DFT results

trigonal Ag9 Au3 Sn4 (No. 156) | BLYP (remark: doubtful: it includes the strain energy of another functional's geometry) | formation enthalpy 0.17 eV/atom
benitoite-type BaSi4O9 | LAK (remark: doubtful: it includes the strain energy of another functional's geometry) | formation enthalpy -3.13 eV/atom
orthorhombic Hf2 N2 Sn1 Ti1 Zn2 (No. 38) | PET-OMAD-S (machine-learned potential) | formation enthalpy -0.53 eV/atom
CsRbAuCl (R3m) | DFT (r2SCAN) | formation enthalpy -1.25 eV/atom
orthorhombic Nb2 Ta2 W5 (No. 71) | r²SCAN+D3(BJ)-ATM | formation enthalpy -0.06 eV/atom
orthorhombic Cu1 Sn4 (No. 68) | DFT (r2SCAN) | formation enthalpy 0.13 eV/atom
Hf4Rh3Zn (I4/mmm) | DFT (PBEsol) | formation enthalpy -0.65 eV/atom
Re1 S3 Se1 W1, 2D sheet | DFT (PBEsol) | formation enthalpy -0.57 eV/atom
monoclinic Hg1 Mg1 S2 (No. 8) | hybrid DFT (HSE06) | formation enthalpy -0.91 eV/atom
monoclinic As1 In6 N2 P1 Sb2 (No. 8) | SCAN+rVV10 (remark: doubtful: it includes the strain energy of another functional's geometry) | formation enthalpy 0.08 eV/atom
monoclinic Sb2 Te5 (No. 12) | rVV10 | formation enthalpy 0.03 eV/atom
triclinic Hf1 N8 Nb2 V2 Zr3 (No. 1) | hybrid DFT (HSE06) | formation enthalpy -1.46 eV/atom
hexagonal Fe1 Ga3 Ge2 La3 (No. 189) | DFT (r2SCAN) | formation enthalpy -0.59 eV/atom
monoclinic Mg2 O8 Sn3 (No. 12) | MACE-MPA-0+D3(BJ) (machine-learned potential) | formation enthalpy -2.18 eV/atom
triclinic Ag4 Hg2 S5 Se3 Sn2 (No. 1) | SevenNet-0 (machine-learned potential) | formation enthalpy -0.25 eV/atom
hexagonal Co1 Nb1 Si1 (No. 189) | mBEEF (remark: doubtful: it includes the strain energy of another functional's geometry) | formation enthalpy -0.56 eV/atom
monoclinic Ga2 Se1 Te1 (No. 12), 2D sheet, 1-layer | DFT (LDA) (remark: doubtful: it includes the strain energy of another functional's geometry) | formation enthalpy -0.38 eV/atom
orthorhombic Cu2 Rh5 (No. 71) | DFT (PBEsol) | formation enthalpy 0.06 eV/atom
Au2Cu13 (P-1) | DFT (r2SCAN) | formation enthalpy 0.00 eV/atom
orthorhombic Ca2 Ni1 (No. 62) | BEEF-vdW (remark: doubtful: it includes the strain energy of another functional's geometry) | formation enthalpy -0.14 eV/atom
trigonal At2 C1 Lu2 (No. 164) | r²SCAN+SOC (remark: doubtful: it includes the strain energy of another functional's geometry) | formation enthalpy -0.89 eV/atom
LiSbSe2 (I41/amd) | MACE-MPA-0 (machine-learned potential) | formation enthalpy -0.64 eV/atom
monoclinic C1 Ge3 Si4 (No. 8) | DFT (r2SCAN) | formation enthalpy 0.24 eV/atom
tetragonal In4 Mg5 Pd4 (No. 87) | hybrid DFT (HSE06) (remark: doubtful: it includes the strain energy of another functional's geometry) | formation enthalpy -0.56 eV/atom